| Compound | Symmetry | System | Functional | net magnetization [μB/atom] |
|---|---|---|---|---|
| MoCs2I3Br3 | P-3m1 | -2% (0001) biaxial strain | LDA+SOC | 0.22 |
| GeFe2O4 | Fd-3m | -3% (111) biaxial strain | r2SCAN meta-GGA | 1.14 |